Simulation summary

tetragonal TiNi6Ge (P4/mmm) by DFT (r2SCAN) → ΔE_f -0.35 eV/atom
tetragonal CaRuPtSi2 (I-4m2) by TM → ΔE_f -0.89 eV/atom
tetragonal CaSbNO2 (I4/mcm) by GAM → ΔE_f -1.05 eV/atom
trigonal Ti2ReSe2Te4 (P3m1) by rVV10 → ΔE_f -0.41 eV/atom
tetragonal BaAgPO4 (P-42c) by SevenNet-0 (machine-learned potential) → ΔE_f -2.11 eV/atom
Hg2SnSiP4 (Ama2) by DFT (r2SCAN) → ΔE_f -0.01 eV/atom
Rb4In4As3P (P1) by r2SCAN+SOC (remark: doubtful: it includes the strain energy of another functional's geometry) → ΔE_f -0.56 eV/atom
orthorhombic InBPSb (P222_1) by PBEsol+D3(BJ) (remark: doubtful: it includes the strain energy of another functional's geometry) → ΔE_f 0.27 eV/atom
trigonal MgZn2Se2Te (P3m1) by SevenNet-l3i5 (machine-learned potential) → ΔE_f -0.77 eV/atom
rhombohedral Hf2GaN (R3m) by MACE-MPA-0 (machine-learned potential) → ΔE_f -1.13 eV/atom
trigonal Ti3ReSe8 (P-3m1) by BEEF-vdW (remark: doubtful: it includes the strain energy of another functional's geometry) → ΔE_f -0.79 eV/atom
trigonal Sc2CuGaO5 (P3m1) by SevenNet-l3i5 (machine-learned potential) (remark: doubtful: it includes the strain energy of another functional's geometry) → ΔE_f -2.26 eV/atom
monoclinic In3GaP2Sb2 (Cm) by LAK (remark: doubtful: it includes the strain energy of another functional's geometry) → ΔE_f -0.32 eV/atom
rhombohedral In2Ga3Al2P7 (R3m) by DFT (r2SCAN) → ΔE_f -0.51 eV/atom
Hf4MgN2S (P-6m2) by DFT (r2SCAN) → ΔE_f -1.36 eV/atom
monoclinic SnGe2O3 (P2_1/m) by r2SCAN+rVV10 → ΔE_f -1.25 eV/atom